yttrium zirconate pyrochlore, under biaxial strain of -2.4% in the (001) plane, other dimensions fixed; GGA-PBEsol (remark: doubtful); hole conductivity effective mass (directional harmonic mean): 0.816 m_e
Sn3SiO8 [R-3]; GGA-PBE; hole conductivity effective mass (directional harmonic mean): 2.421 m_e; Voigt–Reuss–Hill shear modulus: 107.7 GPa; modulus of elasticity (Hill average): 276.4 GPa; single-crystal elastic constant C11: 384.6 GPa; single-crystal elastic constant C12: 157.8 GPa
zinc blende boron phosphide; GFN1-xTB (tight binding); hole conductivity effective mass (directional harmonic mean): 0.236 m_e
Al3As2P [Cmc21, orthorhombic]; r²SCAN; hole conductivity effective mass (directional harmonic mean): 0.374 m_e
BiF6Tl3 [Fm-3m, cubic]; GGA-PBE; hole conductivity effective mass (directional harmonic mean): 0.402 m_e
AlCdInO4 [R3m, rhombohedral], under biaxial strain of +1.6% in the (11-20) plane, other dimensions fixed; GGA-PBEsol (remark: doubtful); hole conductivity effective mass (directional harmonic mean): 2.699 m_e
GeN4Si2 [Pm, monoclinic], under biaxial strain of +3% in the (001) plane; GFN1-xTB (tight binding); hole conductivity effective mass (directional harmonic mean): 1.912 m_e; total energy per atom referenced to zero strain: 17.63 meV atom⁻¹; average in-plane stress (tensile positive): 7.897 GPa
ZrGeO4 [P-4m2]; LAK (remark: doubtful); hole conductivity effective mass (directional harmonic mean): 1.603 m_e
O4SiSn [C2, monoclinic], under uniaxial strain of +1% in the [001] direction; GGA-PBE (remark: doubtful); hole conductivity effective mass (directional harmonic mean): 5.958 m_e
AlAsIn3P3 [Aem2, orthorhombic], under uniaxial strain of +0.5% in the [010] direction; GGA-PBEsol; hole conductivity effective mass (directional harmonic mean): 0.161 m_e; total energy per atom referenced to zero strain: 0.136 meV atom⁻¹; uniaxial stress (tension positive): 0.456 GPa
HfPtS4 [P2/m], -4.5% uniaxial strain along [001]; revTPSS; hole conductivity effective mass (directional harmonic mean): 0.508 m_e
AlAs3GaIn [Imm2, orthorhombic]; GGA-PBEsol; hole conductivity effective mass (directional harmonic mean): 0.085 m_e